Calculations on Ba2LaNbO6 (C2/m) with HSE yield a calculated minimum direct energy gap of 4.729 eV. Calculations on LaY₂RhPd₂In₃ (Amm2, No. 38) with mBEEF yield a volume per atom of 22.3 Å3/atom. With PBE0, we obtain for ScAgCu2F8 (I-4) (+1.2% biaxial strain in the (001) plane) a magnetic moment per atom of 0.17 μB per atom. Calculations on P₄SeO₇ (P-1, No. 2) (at 8 GPa) with r²SCAN+D3(BJ) yield a calculated minimum direct energy gap of 3.325 eV. Calculations on Ba₂SrFeS₆ (I4/m, No. 87) with GGA-PBEsol yield a calculated band gap of 0.00 eV. Calculations on Hf₄CuAl (P4/mmm, No. 123) with r²SCAN yield a volume per atom of 19.3 Å3/atom. Calculations on Ba₂ZrSnO₆ (P4/mmm, No. 123) with GGA-PBEsol yield a volume per atom of 14.3 Å3/atom. Calculations on ZnCoCr3AlSe8 (R3m) with MACE-MPA-0 (machine-learned potential) (remark: not the ground state) yield a volume per atom of 20.8 Å3/atom. With HSE06@PBE, we obtain for wurtzite MgSe (P63mc) (-2.25% uniaxial strain along [1-100], other dimensions held) a calculated band gap of 3.70 eV. When unstrained MgSe (zincblende, F-43m) is measured, the band gap is 4.0 eV. With OFR2, we obtain for CaIrGaSn (Cmc21) (at 2 GPa) an electronic density of states near the Fermi level (within about 0.2 eV) of 0.469 states/eV per atom. Calculations on C₁₉Cr₂Fe₃O₁₉Sb₂ (P-1, No. 2) (-2% uniaxial strain along [010]) with HSE yield a calculated band gap of 2.79 eV. Calculations on Cu₅Rh₇ (P3m1, No. 156) with r²SCAN yield a volume per atom of 13.2 Å3/atom. Calculations on PtAgRu₆ (P2/m, No. 10) with r²SCAN (remark: without LO-TO splitting) yield a maximum zone-center phonon frequency (no LO-TO splitting) of 244 cm⁻¹. With LDA (VWN), we obtain for Pd₂AuCuSn₄ (P-3m1, No. 164) an electronic density of states near the Fermi level (within about 0.2 eV) of 0.366 states/eV per atom. With GGA-PBEsol, we obtain for Co₂WAl₂ (I4/mmm, No. 139) a softest optical mode frequency at q = 0 (negative if unstable) of 55.16 cm⁻¹. With PET-OMAD-S (machine-learned potential), we obtain for Cs₆OSe₂ (P-3m1, No. 164) a volume per atom of 36.4 Å3/atom.